1. SrCrMn₂F₈ [Cmmm, orthorhombic]: MS0 (remark: not the ground state) net moment 1.00 μB/atom
2. Co3PtNi2, (100) film, about 11 Å thick (on the ordered crystal's own axes): r2SCAN net moment 1.25 μB/atom
3. Ba3IrO6 [C2/m], (010) surface, 9.0 Å film: HISS (remark: not the ground state) net moment 0.30 μB/atom
4. Mn₂ZrWO₈ [Cmmm, orthorhombic], (010) surface plane, 3.5 Å film: PBEsol+SOC (remark: not the ground state) net moment 0.67 μB/atom
5. Ta2VO6 [Cm]: HSE06 net moment 0.33 μB/atom
6. nickel, (110) surface plane, 4.9 Å film: PBEsol net moment 0.67 μB/atom
7. Sr₃LaRuZnO₈ [Amm2, orthorhombic]: r2SCAN net moment 0.21 μB/atom
8. Sc₈MnFeCu₆ [Fmmm, orthorhombic]: r2SCAN net moment 0.29 μB/atom
9. Rh₄Co [R3̄m, rhombohedral], (112̄0) surface plane, 6.6 Å film: PBEsol net moment 0.50 μB/atom
10. TiV₂NbO₈ [Pm, monoclinic]: HSE06 net moment 0.25 μB/atom
11. Ba₃Ca, slab cut parallel to the (110) plane, about 14 Å thick, with Eu for the outermost Ba: PBEsol net moment 2.80 μB/atom
12. Co6BSnPb [F-43m]: r2SCAN+SOC net moment 1.01 μB/atom
13. VCr₂ [I4/mmm, tetragonal], (001) surface plane, 17.2 Å film: r2SCAN (remark: doubtful) net moment 0.37 μB/atom
14. Pt₇Ni₄ [P1̄, triclinic]: BEEF-vdW net moment 0.47 μB/atom
15. TiFe₂Al₅ [I4/mmm, tetragonal], (100) surface plane, 5.9 Å film: HSE06 net moment 0.74 μB/atom
16. CrNiN₂ [I4̄2d, tetragonal], (110) surface plane, 7.6 Å film: r2SCAN (remark: doubtful) net moment 0.02 μB/atom
17. MnFe₂Pd₃Ni₃ [R32, rhombohedral]: HSE06 net moment 1.61 μB/atom
18. Ru2Ir3Co2 [C2/m], (001) surface, 15.6 Å film: PBEsol net moment 0.41 μB/atom
19. Fe₅Sn [P3̄m1, trigonal], (101̄0) surface plane, 7.1 Å film: PBEsol net moment 2.02 μB/atom
20. NaCrSe₂ [R3m, rhombohedral], (112̄0) surface plane, 5.6 Å film: HSE03 net moment 0.75 μB/atom
21. MnPt₄Ni₅ [P4/m, tetragonal], (101) surface plane, 9.2 Å film: EV93 net moment 0.90 μB/atom
22. CmCl₃ [P6₃/m, hexagonal], (101̄0) surface plane, 12.7 Å film: BEEF-vdW net moment 1.75 μB/atom
23. Fe₂NiPt [P4/mmm, tetragonal]: LDA net moment 1.58 μB/atom
24. BaAg2VS4 [I222], (010) surface, 10.5 Å film: r2SCAN net moment 0.12 μB/atom